compound; symmetry; functional; remark; magnetic moment [μB/atom]
TbCr₃Te₃ (terbium chromium telluride); P3̄m1; r²SCAN; "4f moments left out; the magnetic order is undecided"; 0.63
B₂S₂Te; P1̄; r²SCAN+rVV10; -; 0.00
Mn₂Ni intermetallic; Pnma; r²SCAN; -; 0.00
titanium(IV) selenide (TiSe₂); R3̄c; r²SCAN+rVV10; -; 0.00
Co₂Sb₂Se₅; Pmn2₁; r²SCAN+rVV10; the magnetic order is undecided; 0.10
SSe₇Zn₈; F4̄3m; HSE06; -; 0.00
Cs2Zn3Sn2; R-3m; r²SCAN; -; 0.00
Co₄Pd₄Zn intermetallic; I4/mmm; r²SCAN; the magnetic order is undecided; 0.00
MoSe3; P1; r²SCAN+rVV10; -; 0.00
Ca₃OS₄Ti; P4/mmm; r²SCAN; -; 0.00
YScHfO₅ (yttrium scandium hafnium oxide); I4/mmm; r²SCAN; -; 0.00
K2NaScAl2V8Si14O46; P1; r²SCAN+U+rVV10; the magnetic order is undecided; 0.05
chromium monosilicide (CrSi); I4₁md; r²SCAN; -; 0.00
MnZr3N5; P2/m; r²SCAN+rVV10; -; 0.00
Fe3PdSb4; P63/mmc; PBEsol; the magnetic order is undecided; 0.00
Cr₂RuS₅ (chromium ruthenium sulfide); P1̄; r²SCAN+rVV10; -; 0.07